DFT results

Calculations on the (010) surface of monoclinic RuP4 (4.7 Å film) with r2SCAN yield a surface energy σ of 1.49 J/m2.
Calculations on the (010) surface of monoclinic zirconium titanium telluride (ZrTiTe3) [P2_1/m] (9.5 Å film) with LDA (remark: doubtful: it includes the strain energy of another functional's geometry) yield a surface energy σ of 0.81 J/m2.
With optB88-vdW, we obtain for the (110) surface of C54 TiSi2 [Fddd] (6.2 Å film) (remark: doubtful: it includes the strain energy of another functional's geometry) a surface energy σ of 1.99 J/m2.
Calculations on the (010) surface of monoclinic barium calcium uranium oxide (Ba2CaUO6) [P2_1/c] (9.1 Å film) with LDA yield a surface energy σ of 1.26 J/m2.
Calculations on the (11-20) surface of CoCuAl3 [R3m] (8.2 Å film) with SevenNet-l3i5 (machine-learned potential) yield a surface energy σ of 1.07 J/m2.
Calculations on the (11-20) surface of rhombohedral CrZrCN [R3m] (7.9 Å film) with r2SCAN (remark: not the ground state; doubtful: it includes the strain energy of another functional's geometry) yield a surface energy σ of 3.31 J/m2.
With HSE06, we obtain for the (10-10) surface of hexagonal Mg-Ru-Pt-Sn compound Mg3Ru2PtSn3 [P-62m] (19.4 Å film) (remark: doubtful: it includes the strain energy of another functional's geometry) a surface energy σ of 1.15 J/m2.
With r2SCAN+rVV10, we obtain for the (010) surface of monoclinic barium strontium tin antimonide (Ba2SrSn2Sb4) [C2/m] (5.3 Å film) a surface energy σ of 0.52 J/m2.
Calculations on the (100) surface of tetragonal Ca-Pd-In compound CaPd2In7 [I4/mmm] (9.2 Å film) with HSE12 (remark: doubtful: it includes the strain energy of another functional's geometry) yield a surface energy σ of 0.80 J/m2.
Calculations on the (11-20) surface of rhombohedral SrGeF6 [R-3m] (10.7 Å film) with PET-MAD-S 1.6 (machine-learned potential) yield a surface energy σ of 0.29 J/m2.
With PBEsol, we obtain for the (11-20) surface of AlBN2 [R3m] (5.7 Å film) a surface energy σ of 0.97 J/m2.
With r2SCAN, we obtain for the (11-20) surface of rhombohedral Ag-Cu compound AgCu [R-3m] (6.9 Å film) a surface energy σ of 1.18 J/m2.
Calculations on the (010) surface of triclinic molybdenum ruthenium telluride (Mo2RuTe4) [P-1] (13.9 Å film) with HSE06 (remark: doubtful: it includes the strain energy of another functional's geometry) yield a surface energy σ of 0.21 J/m2.
Calculations on the (001) surface of BaIn3Bi2 [C2/m] (7.9 Å film) with rev-vdW-DF2 yield a surface energy σ of 0.41 J/m2.
Calculations on the (100) surface of orthorhombic potassium copper oxide (KCuO2) [Cmcm] (8.9 Å film) with HSE06 yield a surface energy σ of 0.24 J/m2.
Calculations on the (001) surface of RaAg2SnSe4 [I222] (8.5 Å film) with BEEF-vdW (remark: doubtful: it includes the strain energy of another functional's geometry) yield a surface energy σ of 0.25 J/m2.